Computed values

According to r2SCAN+rVV10, Mg₂(CH₂O₂N)(BO₃) (space group Ama2) (remark: without LO-TO splitting) has an ω_max(Γ) of 3677 1/cm.
At the HSE06 level, ThZrSe₂S₂ (space group P2/m) shows a computed Eg of 2.0 eV.
According to r2SCAN, Pt₂TiGe (space group Cmcm) has a mass density of 13.78 g/cm^3, a formation energy ΔEcp relative to the most competing phases of 153 meV atom⁻¹, a cohesion energy of 5.70 eV per atom and a DOS at the Fermi level of 0.28 per eV per atom.
According to r2SCAN+U, Lu₃NiFe₂O₉ (space group Cc) has a bulk modulus B0 of 168 GPa.
At the r2SCAN level, Mn₃SnB (space group Pm-3m) shows a mass density of 6.75 g/cm^3, a cohesion energy of 3.95 eV per atom and a DOS at the Fermi level of 0.48 per eV per atom.
In the lab, B2O3 (amorphous) shows a Young's modulus of 17.5 GPa. In the lab, B2O3 (amorphous, glass) shows a shear modulus of 6.7 GPa (ultrasonic). According to r2SCAN+rVV10, boron oxide (space group P3₁21) (spin-restricted) has a shear modulus of 11.4 GPa and a modulus of elasticity of 26.6 GPa.
At the r2SCAN level, HfMo₄C₅ (space group R-3m) shows a bulk modulus B0 of 334 GPa.
At the r2SCAN level, Rh₂Sn₆Ge (space group P-3m1) shows a mass density of 7.47 g/cm^3 and a formation energy ΔEcp relative to the most competing phases of 22 meV atom⁻¹.
At the r2SCAN+rVV10 level, La₂AlSe₅ (space group P2₁/m) shows a volume per atom of 27 Å³ per atom.
At the PBEsol+DMFT at 600 K with a fixed double counting, paramagnetic level, Fe₂Al₉ (space group P2₁/c) (double counting: fixed, bands: pbesol, kelvin: 600) shows a paramagnetic DMFT band gap of 0.0 eV, a m*/m_DFT from DMFT of 1.17, a coefficient of the T-linear electronic heat capacity per formula unit in DMFT of 17.0 mJ/(mol K²), a local magnetic moment at long times in dynamical mean-field theory of 0.20 Bohr magnetons and a maximum root-mean-square z component of the instantaneous local moment in DMFT of 1.61 Bohr magnetons.
At the r2SCAN level, Co₃Pt (space group P4/mmm) shows a volume per atom of 12 Å³ per atom.
According to r2SCAN+rVV10, BiP₂O₆F (space group C222₁) has a computed Eg of 4.6 eV.
At the r2SCAN level, Ir₅Bi (space group P4/nmm) shows a heat of formation of 0.0 eV per atom.
At the r2SCAN level, Ba3YInSb4 (space group P-43n) shows a volume per atom of 38 Å³ per atom.
According to r2SCAN, ScSn (space group Cmcm) (spin-restricted) has a mass density of 5.72 g/cm^3, a cohesion energy of 4.30 eV per atom and a DOS at the Fermi level of 0.569 per eV per atom.
At the PBEsol level, CrNiSi (space group Pnma) shows a volume per atom of 12 Å³ per atom.
According to r2SCAN, Nb₃V₂Mn₇ (space group R3m) has a volume per atom of 14 Å³ per atom.
According to PBEsol+DMFT at 600 K, LiCuMn₂O₄ (space group C2/m) (double counting: following, bands: pbesol, kelvin: 600) has a magnetic-ion contribution to the states at the poorer edge of the DMFT gap (0 if there is no gap or a wide band sets it) of 21 %.
According to r2SCAN, GdNbSiN₄ (space group C2/c) has a mass density of 5.77 g/cm^3, a formation energy ΔEcp relative to the most competing phases of 78 meV atom⁻¹ and a cohesion energy of 6.25 eV per atom.
According to r2SCAN, Co3RhSi2 (space group P4/nmm) (remark: the magnetic order is undecided) has a largest site-resolved magnetic moment of 1.34 Bohr magnetons, a μ_0M_s of 0.50 T, a spin polarization ratio at the Fermi energy (absolute value) of 7 % and an energy of the lowest non-ferromagnetic order relative to the ferromagnetic state of 1 meV per magnetic atom.
According to PBEsol, TaW₂Mn₄B₄ (space group I4/mmm) has a heat of formation of -0.4 eV per atom.
According to r2SCAN+rVV10, Mo2S5 (space group P1) has a volume per atom of 20 Å³ per atom.
At the PBEsol level, ScMg₃W₆Si₈ (space group P1) shows a volume per atom of 15 Å³ per atom.
According to r2SCAN, calcium carbide (space group P-1) has a shear modulus of 34 GPa and a modulus of elasticity of 88 GPa.
At the r2SCAN level, magnesium orthotitanate (space group P-3) shows a total magnetic moment per atom of 0.0 μB/atom.
At the r2SCAN+rVV10 level, Al₂AsSe₅ (space group P2₁/c) (spin-restricted) shows a volume per atom of 27 Å³ per atom.
At the r2SCAN+U level, AlRuVO₅ (space group P2/c) shows a largest site-resolved magnetic moment of 0.83 Bohr magnetons, a μ_0M_s of 0.00 T and a spin polarization ratio at the Fermi energy (absolute value) of 99 %.
At the r2SCAN+rVV10 level, BeAl₂Sn₂N₄ (space group P2₁) shows a mass density of 5.12 g/cm^3, a formation energy ΔEcp relative to the most competing phases of 197 meV atom⁻¹ and a cohesion energy of 4.95 eV per atom.
According to r2SCAN, GdBiO3 (space group R-3) has a mass density of 8.66 g/cm^3, a formation energy ΔEcp relative to the most competing phases of 81 meV atom⁻¹ and a cohesion energy of 5.42 eV per atom.
According to r2SCAN+U, Zn₂GaMoO₅ (space group P3m1) has a mass density of 6.04 g/cm^3 and a formation energy ΔEcp relative to the most competing phases of 23 meV atom⁻¹.
At the HSEsol level, Rh₂WO₆ (space group P4₂/mnm) shows a total magnetic moment per atom of 0.0 μB/atom.
According to r2SCAN+U, CdFe4V2O12 (space group P63/mmc) has a volume per atom of 12 Å³ per atom.